Calculated properties

Task: estimate the r2SCAN result for ScMnCo<sub>2</sub> (Fm-3m).
Answer: ρ<sub>calc</sub> 6.83 g cm⁻³, formation energy ΔE<sub>cp</sub> relative to the most competing phases 75 meV atom⁻¹, crystal binding energy relative to isolated atoms 4.37 eV per atom and density of states at the Fermi energy 0.59 per eV per atom

Q: What does r2SCAN give for Na<sub>3</sub>AlO<sub>2</sub> (P-3m1)?
A: The magnetic moment per atom is 0.00 μB per atom.

Task: estimate the r²SCAN+rVV10 result for Li2MgCl4 (Cmmm).
Answer: enthalpy of formation -2.17 eV per atom

Q: What does r²SCAN+rVV10 give for Li<sub>6</sub>Mg<sub>5</sub>Ni<sub>14</sub>Cu<sub>4</sub>Bi<sub>16</sub> (R-3m)?
A: The enthalpy of formation is -0.11 eV per atom.

Experiment gives CaGeO3 (P-1) a formation enthalpy of -1285.3 kJ/mol (triclinic, 298 K).
Task: estimate the r2SCAN result for CaGeO3 wollastonite (P-1).
Answer: enthalpy of formation -2.52 eV per atom

Task: estimate the HSE06 result for Sc<sub>4</sub>GaTe<sub>3</sub> (P2/c).
Answer: calculated band gap 0.00 eV

Task: estimate the r2SCAN result for Na<sub>2</sub>B<sub>4</sub>N<sub>5</sub>H (Pnma).
Answer: magnetic moment per atom 0.00 μB per atom

Task: estimate the r²SCAN+rVV10 result for Cu<sub>3</sub>Te<sub>4</sub> (P-42m).
Answer: magnetic moment per atom 0.00 μB per atom

Task: estimate the r2SCAN result for Ba2BiV2O7(PO4) (P21/c).
Answer: ρ<sub>calc</sub> 5.22 g cm⁻³, formation energy ΔE<sub>cp</sub> relative to the most competing phases 7 meV atom⁻¹ and crystal binding energy relative to isolated atoms 5.67 eV per atom

Task: estimate the the study of adsorption in HSE06+D4 (starting from r²SCAN+rVV10's structures) result for the (010) Nb<sub>6</sub>I<sub>13</sub>F surface (Aea2) (slab: large).
Answer: CO adsorption energy (HSE06+D4) -0.88 eV

Task: estimate the r²SCAN+U+rVV10 result for the (121) face of titanium tetrafluoride (TiF<sub>4</sub>) (I4<sub>1</sub>/a).
Answer: γ<sub>surf</sub> 0.36 J m⁻²

Task: estimate the r2SCAN result for Ba<sub>3</sub>Nb<sub>2</sub>VO<sub>9</sub> (P6<sub>3</sub>mc).
Answer: ρ<sub>calc</sub> 6.28 g cm⁻³, formation energy ΔE<sub>cp</sub> relative to the most competing phases 34 meV atom⁻¹ and crystal binding energy relative to isolated atoms 6.40 eV per atom